DFT results

1. Ag2SiSe3 (Cc, No. 9), keeping the Ag2SiS3 lattice: B1WC calculated lowest direct band-gap energy E_dir 2.180 eV
2. HgMg2Zn2SeTe4 (Cm, No. 8): r2SCAN meta-GGA calculated lowest direct band-gap energy E_dir 0.735 eV